Calculated properties

amorphous In-Zn oxide (In:Zn = 1:5), O atom (bonded to 1 In and 3 Zn; 2.62 Å from the defect) (the higher in coupling of 2 such) at an O vacancy with one H 2.7 Å away (charge -1; as H on metal; the missing O was bonded to 4 Zn; the metals nearest to the vacant site are Zn at 1.6 Å, Zn at 1.7 Å, Zn at 1.7 Å, Zn at 2.8 Å and Zn at 3.1 Å); DFT-r2SCAN (remark: such values missed their lab check; a learned potential made the glass; metals trap two of the electrons, and in HSE06 such forms are almost never as stable as charge +1); C_Q (e²qQ/h) of ¹⁷O 3.99 MHz; η_Q 0.78
HfF3/HfN(100) with mixed Hf/N termination; r2SCAN+rVV10//rev-vdW-DF2 (remark: the same calculation in rev-vdW-DF2 missed its lab check on binding energies); G_ads (harmonic), 10 Pa, 200 °C -2.78 eV; G_ads (harmonic), 10 Pa, 300 °C -2.50 eV; G_ads (harmonic), 10 Pa, 400 °C -2.22 eV
oxygen interstitial defect in a-In-Zn-O, In/Zn = 2/1, site hosting a peroxide (O₂²⁻) unit at defect charge 0, one O lying 2.11 and 2.23 Å from two In atoms, the other 1.97 Å from Zn and 2.20 Å from In; DD-PBE0 (remark: a learned potential made the glass; not checked against measurements, and a related check on crystals missed; one site in one model; includes a lasting rearrangement of the glass); (0/2−) charge transition level below the CBM 1.03 eV; (0/2−) charge transition level above the VBM 1.59 eV
Be-doped rock-salt MgO (2 Be replacing Mg in 16 formula units), (001) layer, ε_biaxial = -1%, one quasi-random configuration, SG P1, pseudocubic setting with a ≤ b; DFT (LDA) (remark: the same calculation in r2SCAN+rVV10 missed its lab check; r2SCAN+rVV10 missed a lab check of how strain shifts anatase's soft mode); frequency of the soft mode polarized along c 360 1/cm